We ran MACE-MPA-0 (machine-learned potential) on cubic MnNi7 in Fm-3m (-1.5% (001) biaxial strain) and found that its V/N is 11 Å³ per atom.

We ran LDA on orthorhombic InGa2Sb2As in Imm2 and found that its V/N is 27 Å³ per atom.

When MoRu5Al4 in P4/mmm is calculated with HSE06 (remark: doubtful: it includes the strain energy of another functional's geometry), the formation energy from the elements is -0.7 eV per atom.

When V2MoIr in P4/mmm is calculated with HSE12s, the density of states within about 0.2 eV of the Fermi energy is 0.885 states/eV per atom and the average Fermi velocity is 3.368 10⁵ m/s.

We ran r2SCAN+rVV10 on 1T-HfS2 (at 2 gigapascals) and found that its V/N is 21 Å³ per atom.

We ran PBEsol on monoclinic TlIn2H3F6 in C2/m and found that its formation energy from the elements is -1.6 eV per atom.

We ran rMS-RPBEl on hexagonal BaCdOSe in P63mc (-0.75% (0001) biaxial strain) and found that its V/N is 26 Å³ per atom.

We ran PBEsol on orthorhombic Zr2MgAl in Cmmm (at the lattice parameters of Zr2ZnAl) and found that its λ_e-ph is 0.523 and its mean free path of electrons at 300 K is 4.558 nm.

When monoclinic CsVOCl4 in C2 is calculated with r2SCAN, the V/N is 28 Å³ per atom.

We ran MS1 on rhombohedral CuPtF6 in R-3 (+1% axial strain in the [0001] direction) and found that its net magnetic moment μ is 0.1 μB per atom.

When cubic LiCa4Al3N6 in Im-3m is calculated with PBEsol, the Poisson's ratio (Voigt–Reuss–Hill average) is 0.271, the longitudinal wave speed c_L in a polycrystal is 6.800 km s⁻¹, the isotropic aggregate V_S is 3.811 km s⁻¹ and the elastic-constant Debye temperature T_D is 506.0 K.

We ran MACE-MPA-0 (machine-learned potential) on monoclinic ordered Zn0.5Hg0.5Se in Cm (+1% axial strain in the [001] direction) and found that its V/N is 27 Å³ per atom.

We ran PBEsol on monoclinic KLa2NbO6 in C2/m (+2% (001) biaxial strain) and found that its strain energy is 7.334 meV/atom and its avg. in-plane stress (+ = tension) is 3.667 GPa.

When orthorhombic Ta3V in Cmcm is calculated with HSE06, the calculated energy band gap is 0.0 eV.

When trigonal InGa3Al2P6 in P3m1 is calculated with PET-OMat-S (machine-learned potential), the Hill shear modulus is 43.49 GPa, the aggregate Young's modulus Y (VRH) is 109.0 GPa, the single-crystal elastic constant C11 is 135.1 GPa, the single-crystal elastic constant C12 is 48.83 GPa, the single-crystal elastic constant C13 is 33.94 GPa and the single-crystal elastic constant C33 is 160.4 GPa.

We ran PBEsol on tetragonal Zr4PdZn in P4/mmm and found that its formation energy from the elements is -0.4 eV per atom.

When orthorhombic La2Au4Zn2GaSn in C222 is calculated with PBEsol, the formation energy from the elements is -0.6 eV per atom.

When CsLiI2 in Immm is calculated with r2SCAN, the average high-frequency dielectric constant is 2.930 and the polarization-averaged long-wavelength refractive index is 1.712.

We ran r2SCAN on tetragonal NaBaAgHfSe4 in I-4 and found that its lowest ω_opt(Γ) (< 0 if imaginary) is 28.05 1/cm.

When NaInO2 in I-42d is calculated with PET-OMat-S (machine-learned potential) (remark: doubtful: it relaxed to a cell whose proportions differ from the given one's by over 8%; without LO-TO splitting), the highest Γ-point phonon frequency is 587 1/cm.

When orthorhombic YZn3Ru2 in Cmmm (at the lattice parameters of YZn3Co2) is calculated with HSE06, the density of states within about 0.2 eV of the Fermi energy is 0.460 states/eV per atom.

When In2Ga2AlAs3P2 in Cm is calculated with r2SCAN+D3(BJ), the formation energy from the elements is -0.4 eV per atom.

We ran PBEsol+DMFT on TiRuFeAl in I-4m2 and found that its largest paramagnetic-state d-shell local moment at long times is 0.626 Bohr magnetons, its largest instantaneous d-shell magnetic moment is 1.811 Bohr magnetons and its quasiparticle mass enhancement is 1.516.

When monoclinic Cu7AgS4 in Cm is calculated with r2SCAN+D3(BJ), the density of states within about 0.4 eV of the Fermi energy is 0.076 states/eV per atom and the highest Γ-point phonon frequency of the simulation cell is 334.4 1/cm.

When tetragonal NbPdZn2 in P4/mmm is calculated with rVV10 (remark: doubtful: it relaxed to a cell whose proportions differ from the given one's by over 8%), the V/N is 16 Å³ per atom.

We ran LDA on tetragonal NaLi2GaI4 in I4/mmm and found that its hole conductivity effective mass (directional harmonic mean) is 0.224 m0, its Hill shear modulus is 12.89 GPa, its aggregate Young's modulus Y (VRH) is 32.70 GPa, its single-crystal elastic constant C11 is 54.03 GPa, its single-crystal elastic constant C12 is 8.08 GPa and its single-crystal elastic constant C13 is 8.66 GPa.

We ran PET-OMat-S (machine-learned potential) on hexagonal GaAg3 in P-6m2 and found that its formation energy from the elements is 0.0 eV per atom.

When orthorhombic Ti2AgAl3 in Cmmm is calculated with HSE06, the elastic-constant Debye temperature T_D is 508.8 K.

We ran r2SCAN on tetragonal Zr2CuAs4 in P-4m2 (+1.5% (001) biaxial strain) and found that its V/N is 19 Å³ per atom.

We ran PBEsol on rhombohedral CdGa4Bi4Te in R3m (-1.5% (11-20) biaxial strain) and found that its strain energy is 3.752 meV/atom and its avg. in-plane stress (+ = tension) is -1.248 GPa.

When monoclinic Cu2ZnSnSe3Te in Cm (+2.4% biaxial strain in (001), no Poisson relaxation) is calculated with r2SCAN, the calculated energy band gap is 0.0 eV.

When rhombohedral CaCuF6 in R-3 (+1.6% (0001) biaxial strain) is calculated with r2SCAN, the c-axis lattice parameter is 14.04 Å, the density ρ is 3.432 g/cm³, the mean nearest-neighbour (NN) spacing is 1.876 Å, the shortest Cu–X distance (X in the first shell) is 1.818 Å, the longest Cu bond length in the first coordination shell is 1.818 Å and the strain perpendicular to the (0001) plane is -1.092 %.